DFT results

crystal	space group	theory	result
ZrPdTe3	P2_1/m	r²SCAN+rVV10	electrons per atom (filled shells, Te 5p) 4.2; band centre from the Fermi level (filled shells, Te 5p) -2.72 eV
InAu2Mg	P2/m	r2SCAN	electrons per atom (filled shells, Au 5d) 9.7; band centre from the Fermi level (filled shells, Au 5d) -5.01 eV; electrons per atom (filled shells, In 5s) 1.4; band centre from the Fermi level (filled shells, In 5s) -5.53 eV; electrons per atom (filled shells, In 5p) 2.4; band centre from the Fermi level (filled shells, In 5p) -3.95 eV
AuGa	Pnma	r2SCAN	electrons per atom (filled shells, Au 5d) 9.5; band centre from the Fermi level (filled shells, Au 5d) -5.49 eV; electrons per atom (filled shells, Ga 4s) 1.3; band centre from the Fermi level (filled shells, Ga 4s) -6.59 eV; electrons per atom (filled shells, Ga 4p) 2.2; band centre from the Fermi level (filled shells, Ga 4p) -4.29 eV
Ba3Bi2P4O16	C2/c	r2SCAN	electrons per atom (filled shells, P 3p) 1.0; band centre from the valence band top (filled shells, P 3p) -4.68 eV; electrons per atom (filled shells, O 2p) 5.1; band centre from the valence band top (filled shells, O 2p) -2.51 eV
GaPtMnV	F-43m	r2SCAN	electrons per atom (filled shells, V 3d) 4.0; band centre from the Fermi level (filled shells, V 3d) -1.51 eV; electrons per atom (filled shells, Mn 3d) 5.6; band centre from the Fermi level (filled shells, Mn 3d) -2.64 eV; electrons per atom (filled shells, Pt 5d) 9.0; band centre from the Fermi level (filled shells, Pt 5d) -4.02 eV
In3PtNi2Y3	P-62m	r2SCAN	electrons per atom (filled shells, Y 4d) 2.1; band centre from the Fermi level (filled shells, Y 4d) -2.07 eV; electrons per atom (filled shells, Ni 3d) 8.9; band centre from the Fermi level (filled shells, Ni 3d) -1.56 eV; electrons per atom (filled shells, Pt 5d) 9.0; band centre from the Fermi level (filled shells, Pt 5d) -3.40 eV
MgAgTlCl4	P2_1/m	r²SCAN+rVV10	electrons per atom (filled shells, Tl 6s) 2.0; band centre from the valence band top (filled shells, Tl 6s) -3.33 eV; electrons per atom (filled shells, Tl 6p) 0.7; electrons per atom (filled shells, Ag 4d) 9.9; band centre from the valence band top (filled shells, Ag 4d) -1.58 eV; electrons per atom (filled shells, Cl 3p) 5.6
NbTaTe4	P-6m2	r²SCAN+rVV10	electrons per atom (filled shells, Ta 5d) 4.0; band centre from the Fermi level (filled shells, Ta 5d) -2.42 eV; electrons per atom (filled shells, Nb 4d) 4.2; band centre from the Fermi level (filled shells, Nb 4d) -2.33 eV; electrons per atom (filled shells, Te 5s) 1.8; band centre from the Fermi level (filled shells, Te 5s) -11.17 eV
SnZn12	I4/mmm	r2SCAN	electrons per atom (filled shells, Zn 3d) 10; band centre from the Fermi level (filled shells, Zn 3d) -7.92 eV; electrons per atom (filled shells, Sn 5s) 2.0; band centre from the Fermi level (filled shells, Sn 5s) -7.00 eV; electrons per atom (filled shells, Sn 5p) 3.3; band centre from the Fermi level (filled shells, Sn 5p) -3.74 eV
Lu3NbO7	P-1	r2SCAN	electrons per atom (filled shells, Lu 5d) 1.2; band centre from the valence band top (filled shells, Lu 5d) -2.87 eV; electrons per atom (filled shells, Lu 4f) 14; band centre from the valence band top (filled shells, Lu 4f) -1.92 eV; electrons per atom (filled shells, Nb 4d) 2.5; band centre from the valence band top (filled shells, Nb 4d) -4.25 eV
YbFeB4	Pbam	r2SCAN	electrons per atom (filled shells, B 2p) 2.5; band centre from the Fermi level (filled shells, B 2p) -4.56 eV
AlGa9Sc2	P4/mmm	r2SCAN	electrons per atom (filled shells, Al 3p) 1.7; band centre from the Fermi level (filled shells, Al 3p) -5.38 eV